Calculated properties

With PBE+rVV10L, we obtain for a slab cut parallel to the (100) plane of CoFe (about 8 Å thick, with Pt for the outermost Fe) (remark: doubtful) a DOS spin polarization near E_F of -64.86 %.
Calculations on B2 TiCo with PBE yield an electronic DOS in a window of about ±0.2 eV centered on the Fermi energy of 0.904 states/eV per atom, an average Fermi velocity of 3.395 10⁵ m/s, a DOS spin polarization near E_F of 41.93 % and a largest atomic spin magnetic moment of 0.948 Bohr magnetons.